Simulation summary

formula & space group & theory & volume [Å³ per atom] \\
\hline
triclinic C₂₆H₃₆N₂O₂ & P-1, triclinic & r2SCAN+rVV10 & 7.8 \\
hexagonal B₂CaRu₃ & P6/mmm, hexagonal & r2SCAN meta-GGA & 13.2 \\
tetragonal Au₂Cu₂Sn & P4/mbm, tetragonal & r2SCAN meta-GGA & 16.7 \\
tetragonal magnesium arsenate (Mg₃(AsO₄)₂) & I-4, tetragonal & r2SCAN meta-GGA & 11.2 \\
orthorhombic GdS₃Yb & Cmcm, orthorhombic & r2SCAN meta-GGA & 22.6 \\
monoclinic dicesium neptunyl tetrachloride (Cs₂NpO₂Cl₄) & C2/m, monoclinic & r2SCAN+rVV10 & 28.1 \\
monoclinic Na₂NpSe₄Sn & P2/m, monoclinic & r2SCAN+rVV10 & 26.1 \\
tetragonal Ge₂MgSrZn & I-4m2, tetragonal & r2SCAN meta-GGA & 21.7 \\
monoclinic CeCs₃Pu₂S₆ & C2/m, monoclinic & r2SCAN+rVV10 & 30.6 \\
orthorhombic manganese aluminum (MnAl) & Pnma, orthorhombic & r2SCAN meta-GGA & 14.0 \\
trigonal As₂C₂HfV₃ & P3m1, trigonal & r2SCAN meta-GGA & 12.7 \\
tetragonal InRuSn & P4/nmm, tetragonal & r2SCAN meta-GGA & 20.4 \\
triclinic AsBaF₅ & P-1, triclinic & r2SCAN meta-GGA & 15.9 \\
cubic CuGaLaY & F-43m, cubic & r2SCAN meta-GGA & 24.1 \\
hexagonal AgZn₅ & P-62m, hexagonal & r2SCAN meta-GGA & 14.5 \\
cubic MnNb₃ & Fm-3m, cubic & r2SCAN meta-GGA & 16.7 \\